Simulation summary

Calculations on the etch step (*Si)(*SiH)2SiH + CF2(g) → (*SiH)2SiH-CF2-*Si (CF2 inserting into the Si-Si back bond) on Si(110):H (1 H per top Si) (cell area 1.25 nm²) with transition-state theory on HSE06-D3(BJ)//r2SCAN+rVV10 with a CCSD(T) cluster correction (remark: r2SCAN+rVV10 missed its lab check on barriers) yield a log10 of the reaction rate per free site in s⁻¹ from the gas phase at 1 Torr and 25 °C of -28.4, a log10 of the reaction rate per free site in s⁻¹ from the gas phase at 1 Torr and 250 °C of -15.7, a log10 of the reaction rate per free site in s⁻¹ from the gas phase at 1 Torr and 600 °C of -8.8 and a common logarithm of the rate coefficient in s⁻¹ for crossing the barrier from the adsorbed state at 25 °C of -20.3.

With optB88-vdW//rev-vdW-DF2, we obtain for the reaction CH3N(CH3)CH2C(CH2)O* → CH3N(CH3)CHC(CH2)O* + H* on Ni-terminated δ-Ni2Si(100) (axes b < a < c) (remark: the same calculation in rev-vdW-DF2 missed its lab check) an activation barrier relative to the adsorbed reactant of 1.20 eV.

Calculations on the vacancy–Sn complex (V_{In}–Sn_{In}) in GaInO4Zn in P2/m (ordered-cation model, ground-state structure for each q) with HSE06 (remark: not checked against measurements) yield a relaxation volume of the defect with charge -2, electron chemical potential at the VBM of -1.4 Å^3, a relaxation volume in charge state -2 with the Fermi level at the conduction band minimum of -8.8 Å^3, a dE_f/dε_∥ ((001) biaxial strain, tension positive, charge state -2, EF = E_VBM) of 15 meV/% and a strain derivative of the defect formation energy under uniaxial tension along [100], charge state -2, Fermi level at the VBM of 10 meV/%.

With B2GP-PLYP-D3(BJ)//ωB97X-D3(BJ), we obtain for the gas-phase dipolar dissociation e⁻ + Ru(CO)3(PF3) → Ru(CO)2(PF3)⁻ + CO⁺ + e⁻ (remark: not checked against measurements) a 0 K thermochemical limit for the reaction of 13.68 eV.

Calculations on a Hf atom (in C11H13Hf; bonded to 11 C, and to O of the surface) of the adsorbed product of the step O-H* + HfCp2Me2 → O-Hf(C5H5)2Me* + CH4 on hydroxylated m-HfO2(-111) slab with 2.3 singly coordinated and 2.3 bridge-bonded OH groups per nm² of surface (areal coverage of 0.76 per square nanometer) with PBEsol ΔSCF on r2SCAN+rVV10 geometries (remark: not checked against measurements; the product may have lower forms; less sure for a transition metal in a compound) yield a core-level Hf 4f7/2 binding-energy shift (relative to Hf bonded to 12 C in gaseous HfCp2Me2) of -0.38 eV.

Calculations on an O atom (in H3OSi; bonded to H and Si; accepting an H bond from O, donating an H bond to O) of the adsorbed product of the step O-SiH2I* + H2O → O-SiH2(OH)* + HI (earlier: SiH2I2 binds at O-H and loses I as HI) on α-cristobalite SiO2(101) with 4.9 single silanols per nm² (coverage 0.61 per nm²) with r2SCAN ΔSCF on r2SCAN+rVV10 geometries (remark: its lab check passed, but had no case like this; the product may have lower forms) yield an EB(O 1s) (adsorbate-free surface E_vac = 0, calibrated to one experimental line) of 538.41 eV, a binding energy offset of the oxygen 1s photoemission peak from the substrate's own peak of 0.44 eV, an O 1s CLS in the initial-state approximation, relative to the substrate peak of -0.01 eV and a relaxation contribution to the O 1s chemical shift with respect to the substrate peak of 0.45 eV.

With PBE0-D3(BJ)//ωB97X-D3(BJ), we obtain for the gas-phase dissociative electron attachment e⁻ + ZnF(acac) → Zn(acac) + F⁻ (acac: acetylacetonato) (remark: not checked against measurements) a 0 K thermochemical limit for the reaction of 1.95 eV.

Calculations on the reaction Ru(PhEt)(chd)(g) + 2 H2(g) → Ru(s) + C6H6(g) + 4 C2H4(g) (PhEt: ethylbenzene, chd: 1,3-cyclohexadiene) with optB88-vdW//rev-vdW-DF2 (remark: this method missed its lab check, putting depositions too far uphill) yield an electronic reaction energy ΔEr of 0.73 eV, a Gibbs free energy change at 200 °C for gaseous reactants and products each at 1 bar of -1.17 eV, a Gibbs free energy change at 300 °C for gaseous reactants and products each at 1 bar of -1.58 eV and a Gibbs free energy change at 400 °C for gaseous reactants and products each at 1 bar of -1.98 eV.

Calculations on the reaction HfCp(NMe2)3 → Hf(C5H5)(NMe2)2* + NMe2* (HfCp(NMe2)3 = (cyclopentadienyl)tris(dimethylamido)hafnium) at a full inhibitor layer of methanethiol (bound by MeSH → CH3S* + ½ H2; 6.1 per nm²), less one molecule per cell, on clean Cu(111) (surface cell area 1.48 nm²) with r2SCAN+rVV10 (remark: an unconfirmed saddle; the inhibitors move aside, over an unknown barrier) yield an atoms-in-molecules (AIM) charge of the reacting Hf atom at the transition state of 2.28 e and an atoms-in-molecules (AIM) charge of the reacting N atom at the transition state of -1.14 e.

Calculations on (Zn, O)-codoped zb-GaN (Zn on 4.17% of cation sites, O on 4.17% of anion sites) (fully relaxed, single Ga46Zn2N46O2 SQS) with r2SCAN+rVV10 yield an effective coordination number around Ga of 4.0, an average bond distance of Ga to its bonded neighbors of 1.942 angstrom, an effective coordination number around Zn of 3.8, an average bond distance of Zn to its bonded neighbors of 2.005 angstrom, an effective coordination number around N of 4.0 and an average bond distance of N to its bonded neighbors of 1.942 angstrom.

With CCSD(T)//PBE0-D3(BJ), we obtain for the gas-phase reaction SiHMe(OEt)2 + NH3 → SiMe(NH2)(OEt)2 + H2 (remark: not checked against measurements; the barrier from the reactants' complex may be much higher) a single-step enthalpy of the transition state relative to separated reactants at 298 K of 155.1 kJ/mol.

With harmonic transition-state theory on rev-vdW-DF2, we obtain for Mo((CH3)3CNH)(NH)(ad) → Mo(NH)(ad) + (CH3)3CNH(ad) (β-Mo2N(001) slab, Mo/N termination) (remark: this method missed its lab check on barriers; no saddle was found on the path) a log10(kf/s⁻¹) at 200 °C of 1.5, a log10(kf/s⁻¹) at 300 °C of 3.7 and a log10(kf/s⁻¹) at 400 °C of 5.3.

Calculations on the reaction Si-C + H2O → Si-OH + H-C of one molecule with one Si-C bond in hydrogenated amorphous silicon carbide (SiC:H) with 42% H (modelled as Si40C44H60) (at one 1.91 Å bond picked for a low product, with the attacked Si bonded to 1 H and 3 C, and the leaving C to 1 H and 3 Si at angles of 101°, 103° and 131° to the bond) with r2SCAN on r2SCAN+rVV10 geometries (remark: barely checked against measurements; the glass is a bond-switching model; probably about 0.2 eV too low, to judge by coupled cluster on molecules) yield an energy of the activated complex relative to the free gas and the bare glass of 1.43 eV and a ΔE‡ relative to the molecule's lowest minimum beside the bond of 1.43 eV.

Calculations on the band of the bend of SiH bonded to three Ge (2 modes per cell) at the reacting site before the step Si-H* + SiMe3(NMe2) → Si-SiMe3* + HNMe2 on H-terminated Si0.5Ge0.5(100)-(2×1) (one H per dimer atom) (1.2 nm² surface cell) with r2SCAN+rVV10 (remark: not checked against measurements; this method's intensities are noisy on Si and Ge, and weak ones by twofold or more; one random arrangement of the alloy) yield a per-cell infrared absorption intensity for light polarized normal to the surface of 0.1 km/mol.

Calculations on the ionizing collision of an electron with a free ZrF2Cl molecule producing ZrFCl + F⁺ + 2e with ωB97M-V//ωB97X-D3(BJ) (remark: not checked against measurements) yield a 0 K thermochemical limit for the reaction of 24.33 eV.

With r2SCAN, we obtain for Zr at the Σ17 (530)[001] symmetric tilt grain boundary in bcc Mo (one solute atom per 0.87 nm²) (remark: only its sign was checked against measurements) an effect of solute on work of separation, per solute atom, Rice-Wang (positive = cohesion-enhancing, negative = embrittling), ground-state solute site on either fracture surface of -0.55 eV and a change in the Griffith work of interfacial separation due to the solute (most stable site on either fracture surface) of -0.10 J m-2.

With r2SCAN-D4/SMD//B3LYP-D4, we obtain for aqueous-phase scission of the germanium–silicon bond in GeH2(OH)-SiH3 (a molecular model for SiGe) by the F⁻ ion (microsolvated by 3 extra waters, 1 mol/L etchant, associative route) (remark: this method missed its lab check; the change with temperature is unreliable; ωB97M-V's barriers for Ge and SiGe are far above those from measured etch rates) a decadic logarithm of the Eyring–Polanyi rate per bond in s⁻¹ at 80 °C with etchant at 1 mol dm⁻³ of -8.3.

With rev-vdW-DF2//r2SCAN+rVV10, we obtain for the reaction Si(OH)(OtBu)3 → C12H27O4Si* + H* (by O-H scission, opening one of the surface's Si-N bonds; Si(OH)(OtBu)3 = tris(tert-butoxy)(hydroxy)silane) on amorphous Si3N4 with 4.3 NH2 and 4.3 NH per nm² (1.16 nm² cell) (remark: not checked against measurements; its edge-sharing tetrahedra may be unusually reactive; one patch of a glass that a learned potential made; the slab has a lower form) an annealed-surface reaction energy, separated reactants to adsorbed products of -1.64 eV.

Calculations on cyclo[CH(SiH3)CHCHCHCH] adsorbed on Co/Si-terminated CoSi2(110) with rev-vdW-DF2 (remark: this method missed its lab check on binding energies) yield a ΔG_ads (harmonic approximation, 200 °C, 10 Pa) of 0.01 eV, a ΔG_ads (harmonic approximation, 300 °C, 10 Pa) of 0.31 eV and a ΔG_ads (harmonic approximation, 400 °C, 10 Pa) of 0.60 eV.

With PBEsol + non-self-consistent spin-orbit coupling on rescaled r2SCAN geometries, we obtain for an unsupported 1.77-nm-thick nanosheet with (111) faces, made of RuSi in Pm-3m (21 atomic planes, both outermost planes Si, [1-21] transport at 300 K) (remark: not checked against measurements) a Sharvin conductance per unit width with EF shifted by -0.2 eV of 11.1 G₀/nm, a Sharvin conductance per unit width with EF shifted by -0.1 eV of 10.3 G₀/nm, a Sharvin conductance per unit width with EF shifted by +0.1 eV of 9.42 G₀/nm and a Sharvin conductance per unit width with EF shifted by +0.2 eV of 8.17 G₀/nm.

With r2SCAN, we obtain for Au in Fm-3m (in tension along [110], other stresses relaxed) an elastic strain energy per atom under a tensile strain of 1% of 0.3 meV atom⁻¹, an elastic strain energy per atom under a tensile strain of 2.5% of 1.4 meV atom⁻¹, an elastic strain energy per atom under a tensile strain of 3.1% of 2.0 meV atom⁻¹, an elastic strain energy per atom under a tensile strain of 3.8% of 2.6 meV atom⁻¹, an elastic strain energy per atom under a tensile strain of 4.3% of 3.2 meV atom⁻¹ and an elastic strain energy per atom under a tensile strain of 5% of 3.9 meV atom⁻¹.

With PBE0-D3(BJ)/SMD//B3LYP-D4, we obtain for the aqueous cleavage of the Si-Cl bond of SiCl(OH)2-Cl by water (3 further explicit waters, in pure water, associative path) (remark: this method missed its lab check) a ΔG‡(25 °C, largest rise from reactants or any earlier minimum) of 40.1 kJ/mol and a decadic logarithm of the Eyring–Polanyi rate per bond in s⁻¹ at 25 °C in neat water of 5.8.

Calculations on wurtzite AlN with In on 16.7% of the cation sites ((0001) film at -2% biaxial strain, one quasi-random Al40In8N48 cell) with PBEsol (remark: the same calculation in r2SCAN+rVV10 missed its lab check) yield an ion-clamped dielectric constant perpendicular to c of 4.92 and a high-frequency dielectric constant parallel to the c axis of 5.23.

With CCSD(T)//ωB97X-D3(BJ), we obtain for the gas-phase ion-pair formation e⁻ + CpH → C5H5⁺ (SMILES [C]1=CCC=C1) + H⁻ + e⁻ (parent molecule: cyclopentadiene) (remark: not checked against measurements) a 0 K thermochemical limit for the reaction of 12.35 eV.